DFT results

Formula  Symmetry  Case  Method  Result
ScTeI  -  two-dimensional crystal  PBEsol  ⟨d_NN⟩ 2.872 angstrom; separation of the outermost nuclei along the surface normal 3.428 angstrom; lattice parameter a 4.054 angstrom; mean distance between the scandium site and the 6 closest atoms 2.904 angstrom
magnesium cadmium mercury telluride (MgCd₂HgTe₄)  Pm  +3.38% [010]/[100] shear strain  LDA  ⟨d_NN⟩ 2.769 angstrom; smallest first-neighbour distance of magnesium 2.752 angstrom; d_max from Mg to its first coordination shell 2.769 angstrom
barium iron sulfide (BaFe₂S₃)  Cmcm  +4.5% [100]/[001] shear strain  PBEsol  ⟨d_NN⟩ 2.290 angstrom; smallest first-neighbour distance of barium 3.110 angstrom; d_max from Ba to its first coordination shell 3.857 angstrom
InAlAsP  Pmm2  +2% uniaxial strain along [100], other dimensions held  PBE  ⟨d_NN⟩ 2.495 angstrom; smallest first-neighbour distance of arsenic 2.494 angstrom; d_max from As to its first coordination shell 2.655 angstrom
antifluorite lithium selenide  -  (110) biaxial strain, ε_∥ = +1.5%, ε_⊥ = 0  PBE  ⟨d_NN⟩ 2.616 angstrom; smallest first-neighbour distance of selenium 2.616 angstrom; d_max from Se to its first coordination shell 2.636 angstrom
fluorite-type mercuric fluoride  -  constrained to the CdF₂ lattice  PBE  ⟨d_NN⟩ 2.377 angstrom; mean distance between the mercury site and the 8 closest atoms 2.377 angstrom
Ga₂Al₂PAs₃  Cm  +2% [100] uniaxial strain, lateral dimensions fixed  PBEsol  ⟨d_NN⟩ 2.425 angstrom; smallest first-neighbour distance of phosphorus 2.390 angstrom; d_max from P to its first coordination shell 2.405 angstrom
Na2LiCo3O6  C2/m  +3% biaxial strain in the (001) plane, other dimensions held  PBE  ⟨d_NN⟩ 2.046 angstrom; smallest first-neighbour distance of oxygen 1.953 angstrom; d_max from O to its first coordination shell 2.003 angstrom
ZrOSe  P-4m2  on the lattice of ZrOS  PBEsol  ⟨d_NN⟩ 2.245 angstrom; mean distance between the selenium site and the 2 closest atoms 2.487 angstrom
Ba2GaSbO6  P4/mmm  on the lattice of Ba2InSbO6  PBEsol  ⟨d_NN⟩ 2.192 angstrom; mean distance between the gallium site and the 6 closest atoms 2.116 angstrom
tungsten vanadium sulfide (WVS₄)  P-6m2  +3% [0001]/[11-20] shear strain  PBE+D3(BJ)  ⟨d_NN⟩ 2.374 angstrom; smallest first-neighbour distance of vanadium 2.344 angstrom; d_max from V to its first coordination shell 2.350 angstrom
CsKFCl  P4/mmm  constrained to the CsRbFCl lattice  PBEsol  ⟨d_NN⟩ 3.094 angstrom; mean distance between the potassium site and the 6 closest atoms 3.214 angstrom
intermetallic CoCu₂  I4/mmm  +1.2% [001]/[100] shear strain  PBEsol  ⟨d_NN⟩ 2.452 angstrom; smallest first-neighbour distance of cobalt 2.452 angstrom; d_max from Co to its first coordination shell 2.525 angstrom
intermetallic Ru₂Co₂PdNi₃  Pmm2  constrained to the Fe₂Co₂PdNi₃ lattice  PBEsol  ⟨d_NN⟩ 2.478 angstrom; mean distance between the ruthenium site and the 12 closest atoms 2.511 angstrom
lithium germanide (Li₃Ge)  Fm-3m  constrained to the Li₃Pb lattice  PBEsol  ⟨d_NN⟩ 2.872 angstrom; mean distance between the germanium site and the 8 closest atoms 2.872 angstrom
HfGeO4  Cmmm  +2% biaxial strain in the (001) plane, other dimensions held  LDA  ⟨d_NN⟩ 1.951 angstrom; smallest first-neighbour distance of oxygen 1.920 angstrom; d_max from O to its first coordination shell 2.118 angstrom
lanthanum cadmium germanide (LaCdGe)  P-6m2  -  PBE  ⟨d_NN⟩ 2.885 angstrom; c lattice constant 4.394 angstrom
tin lead silicide (Sn₂PbSi)  R3m  constrained to the Sn₂GeSi lattice  PBEsol  ⟨d_NN⟩ 2.578 angstrom; mean distance between the lead site and the 4 closest atoms 2.666 angstrom
rutile titanium dioxide  P4₂/mnm  +1.5% [001] uniaxial strain, lateral dimensions fixed  PBEsol  ⟨d_NN⟩ 1.956 angstrom; smallest first-neighbour distance of oxygen 1.956 angstrom; d_max from O to its first coordination shell 1.981 angstrom
Pd₃Ni₃GeSi₂  P-6  (0001) biaxial strain, ε_∥ = +2.4%, ε_⊥ = 0  PBEsol  ⟨d_NN⟩ 2.406 angstrom; smallest first-neighbour distance of silicon 2.347 angstrom; d_max from Si to its first coordination shell 2.516 angstrom
ZrTiO4  Cm  +1.6% uniaxial strain along [010], other dimensions held  PBEsol  ⟨d_NN⟩ 1.917 angstrom; smallest first-neighbour distance of oxygen 1.742 angstrom; d_max from O to its first coordination shell 2.295 angstrom
Ti2InN  P63/mmc  +3% uniaxial strain along [0001], other dimensions held  LDA  ⟨d_NN⟩ 2.301 angstrom; smallest first-neighbour distance of nitrogen 2.072 angstrom; d_max from N to its first coordination shell 2.072 angstrom
In2GaAlSe6  R3  +2.25% uniaxial strain along [0001], other dimensions held  PBEsol  ⟨d_NN⟩ 2.590 angstrom; smallest first-neighbour distance of gallium 2.576 angstrom; d_max from Ga to its first coordination shell 2.637 angstrom
Hf₃S₅Te  -  two-dimensional crystal, biaxial strain ε_∥ = +1.5%  PBE  ⟨d_NN⟩ 2.604 angstrom; separation of the outermost nuclei along the surface normal 3.276 angstrom; smallest first-neighbour distance of sulfur 2.564 angstrom; d_max from S to its first coordination shell 2.571 angstrom